{"formula": "Al5BN6", "sg": "R3", "xc": "HSE06@PBE", "calculated energy band gap [eV]": 5.78}
{"formula": "eta-AuSn4", "sg": "Ccce", "case": "(001) in-plane biaxial strain of -0.5%", "xc": "DFT (r2SCAN)", "first-shell Sn bond distance (max.) [angstrom]": 3.060, "lattice strain perpendicular to the (001) planes [%]": 0.377}
{"formula": "trigonal GeBi4Te7", "sg": "P-3m1", "xc": "HSE03", "calculated energy band gap [eV]": 0.63, "expt.": "band gap 0.22 eV (0 K)"}
{"formula": "SrCaZr2O6", "sg": "P4/mmm", "xc": "DFT (PBE)", "remark": "doubtful", "hole conductivity effective mass (directional harmonic mean) [m_0]": 1.302}